{"compound": "reaction Ti(N(CH3)2)3* → Ti(N(CH3)2)2* + N(CH3)2* on Si-terminated C49-TiSi2(021) (axes a < c < b)", "method": "rev-vdW-DF2", "Ti-N bond length in the transition state (breaking bond) [Å]": 2.74, "abs(ν_imag) at the TS, rigid slab [cm^-1]": 50, "q_ads(TS), net Bader charge [e]": -0.40, "E_ZPE(TS) − E_ZPE(IS) [eV]": -0.01}
{"compound": "Ti(NH3)I3* → TiI3* + NH3* on N/Ti-terminated TiN(100)", "method": "rev-vdW-DF2", "remark": "the saddle has no imaginary mode on a rigid slab", "Ti-N bond length in the transition state (breaking bond) [Å]": 3.58, "q_ads(TS), net Bader charge [e]": -0.41, "E_ZPE(TS) − E_ZPE(IS) [eV]": 0.00}
{"compound": "reaction Ti(CH3NCH2)(N(CH3)2)2(Cp)* → Ti(N(CH3)2)2(Cp)* + CH3NCH2* on Al-terminated Al3Ti(110)", "method": "rev-vdW-DF2", "Ti-N bond length in the transition state (breaking bond) [Å]": 2.87, "abs(ν_imag) at the TS, rigid slab [cm^-1]": 39, "q_ads(TS), net Bader charge [e]": -2.00, "E_ZPE(TS) − E_ZPE(IS) [eV]": -0.02}